With r²SCAN, we obtain for Ba5Sr4Ca3 (P-1) a 45 component of the elastic stiffness tensor in Voigt notation of -2.7 GPa, a 46 component of the elastic stiffness tensor in Voigt notation of 0.5 GPa and a 56 component of the elastic stiffness tensor in Voigt notation of -0.4 GPa.

Calculations on Mg3W2Al18 (Fd-3m) with r²SCAN yield a theoretical band gap in the presence of spin-orbit coupling of 0.00 eV.

Calculations on ScZr2Bi (Cmcm) with r²SCAN yield a C_abs/V of a small sphere in water (400–700 nm) of 13 μm²/μm³ and a C_abs/V of a small sphere in water (700–1350 nm) of 5.8 μm²/μm³.

With r²SCAN+U, we obtain for Tl2MgFeF6 (Immm) a ΔH_f of -2.70 eV per atom.

Calculations on La4PtTe2Se (P2/m) with r²SCAN+rVV10 yield a bulk modulus B of 62 GPa.

Calculations on CsAg2AuS2 (C2/m) with r²SCAN+rVV10 yield a theoretical band gap of 1.95 eV.

With HSE, we obtain for ZnMnF6 (P-31c) a maximum absolute local magnetic moment on Mn (atomic-sphere integration) of 2.54 Bohr magnetons.

With HSE, we obtain for Sr2SnBiP (P21/m) a theoretical band gap of 0.59 eV.

With r²SCAN, we obtain for Sr2MgPd3Ga4 (P-4m2) a Re ε_r at 633 nm wavelength of -14 and an imaginary dielectric function ε_2(633 nm) of 11.

With r²SCAN, we obtain for Rh2CuSb (Fm-3m) a C_abs/V of a small sphere in water (400–700 nm) of 19 μm²/μm³ and a C_abs/V of a small sphere in water (700–1350 nm) of 6.0 μm²/μm³.

Calculations on SrHgTc2O8 (P-3m1) with r²SCAN+rVV10 shifted to the HSE06 gap yield a long-wavelength refractive index of 2.00, a high-frequency dielectric constant of 3.99, a n at 589 nm of 2.19, a birefringence Δn at long wavelengths of 0.044, a 589 nm birefringence of 0.160 and a direct absorption edge (α = 1 μm⁻¹) of 2.38 eV.

Calculations on AgZn8 (C2/m) with r²SCAN yield an average QTAIM charge of Ag of -0.39 e and an average QTAIM charge of Zn of 0.05 e.

With r²SCAN+rVV10, we obtain for La2Ge2Se (R-3m) an average QTAIM charge of La of 1.53 e, an average QTAIM charge of Ge of -0.83 e and an average QTAIM charge of Se of -1.40 e.

Calculations on Mg2Co5GeB2 (P4/mbm) with r²SCAN yield a Co 3d electron count per atom (filled states) of 8.0, an E_F-referenced center of mass of the occupied Co 3d partial DOS of -1.89 eV, a Ge 4s electron count per atom (filled states) of 1.4, an E_F-referenced center of mass of the occupied Ge 4s partial DOS of -9.82 eV, a Ge 4p electron count per atom (filled states) of 3.2 and an E_F-referenced center of mass of the occupied Ge 4p partial DOS of -4.42 eV.

With r²SCAN+rVV10, we obtain for Ba3Sn2O7 (Cmmm) a Sn–O nearest-neighbor distance of 2.03 Å and a Ba–O nearest-neighbor distance of 2.81 Å.

Calculations on ordered Hf0.5Ti0.5SiO4 (I-4m2) with r²SCAN yield an average electron effective mass of 5.00 m_e.

Calculations on MnAsSe (Pmn21) with r²SCAN yield a bulk modulus B of 61 GPa.

Calculations on Sr3Pt8Ga (R3m) with r²SCAN yield a Re ε_r at 633 nm wavelength of 0.78 and an imaginary dielectric function ε_2(633 nm) of 23.

Calculations on K2PbGeO4 (Pmn21) with r²SCAN yield an E_hull of 31 meV atom⁻¹, an E_coh per atom of 4.20 eV per atom, a density of 4.72 g/cc and an E_form (SOC) of -1.700 eV per atom.

Calculations on Y2Al (Cmcm) with r²SCAN yield an Y 4d electron count per atom (filled states) of 2.1, an E_F-referenced center of mass of the occupied Y 4d partial DOS of -1.36 eV, an Al 3p electron count per atom (filled states) of 2.3 and an E_F-referenced center of mass of the occupied Al 3p partial DOS of -1.92 eV.

Calculations on ZnCoGe2O6 (P-1) with r²SCAN+U yield a 44 component of the elastic stiffness tensor in Voigt notation of 55.8 GPa, a 55 component of the elastic stiffness tensor in Voigt notation of 52.1 GPa, a 66 component of the elastic stiffness tensor in Voigt notation of 50.2 GPa, a 14 component of the elastic stiffness tensor in Voigt notation of -5.3 GPa, a 15 component of the elastic stiffness tensor in Voigt notation of -25.5 GPa and a 16 component of the elastic stiffness tensor in Voigt notation of -29.8 GPa.

With r²SCAN, we obtain for VFeRhIr (I-4m2) a DOS(E_F) (with SOC) of 0.75 per eV per atom and an atomisation energy per atom including spin-orbit effects of 5.59 eV per atom.

With r²SCAN, we obtain for Sc5Ni2 (C2/c) a Re ε_r at 633 nm wavelength of -1.5 and an imaginary dielectric function ε_2(633 nm) of 19.

With r²SCAN, we obtain for NaCuCd2F8 (Cmmm) an average QTAIM charge of Na of 0.91 e, an average QTAIM charge of Cu of 1.77 e, an average QTAIM charge of Cd of 1.53 e and an average QTAIM charge of F of -0.72 e.

With r²SCAN, we obtain for ordered Sc3AsTe1.5Se0.5 (C2/m) an interband contribution to ε_2 at 3 eV of 6.7 and an interband contribution to ε_2 at 5 eV of 8.8.

With r²SCAN, we obtain for NiPt3Zn (C2/m) a Bader volume averaged over Ni sites of 10.4 Å³, a Bader volume averaged over Pt sites of 16.6 Å³ and a Bader volume averaged over Zn sites of 10.2 Å³.

With r²SCAN, we obtain for ZrV4B2 (Cmmm) an unscreened free-carrier plasma energy ħω_p of 4.04 eV, a lowest bare plasma energy over all polarisations of 3.57 eV, a lowest-energy plasmon of 20.14 eV, a solar absorptivity of the opaque material of 39 %, a T_vis of a 10 nm film of 19 % and a hyperbolic window width of 0.00 eV.

Calculations on Ca2ScInO5 (Cmc21) with r²SCAN yield an average QTAIM charge of Ca of 1.58 e, an average QTAIM charge of Sc of 2.02 e, an average QTAIM charge of In of 1.87 e and an average QTAIM charge of O of -1.41 e.

Calculations on CsBaScBr6 (P-31c) with r²SCAN+rVV10 yield an EFG V_zz (Br) of 11.4 ×10²¹ V/m², a Br quadrupolar asymmetry parameter η_Q of 0.37, a size of the Br NMR quadrupolar coupling C_Q of 85.0 MHz and a frequency of the uppermost Br NQR line of 43.5 MHz.

With r²SCAN, we obtain for LaNiPtZn (R3m) an EFG V_zz (La) of -10.9 ×10²¹ V/m², a La quadrupolar asymmetry parameter η_Q of 0.00, a size of the La NMR quadrupolar coupling C_Q of 54.3 MHz, a frequency of the uppermost La NQR line of 11.6 MHz, an EFG V_zz (Ni) of 3.51 ×10²¹ V/m² and a Ni quadrupolar asymmetry parameter η_Q of 0.00.

With r²SCAN+U shifted to the HSE06 gap, we obtain for CaCo(AsO4)F (C2/c) a refractive index at 589 nm normal to the ab plane of 1.77, a real part of the refractive index for E ∥ a at 589 nm of 1.78 and a refractive index for 589 nm light polarised parallel to the b-axis of 1.81.

With r²SCAN+rVV10 shifted to the HSE06 gap, we obtain for C20H17O2P (Cc) a refractive index at 589 nm normal to the ab plane of 1.72, a refractive index for 589 nm light polarised parallel to the b-axis of 1.82 and a real part of the refractive index for E ∥ a at 589 nm of 1.89.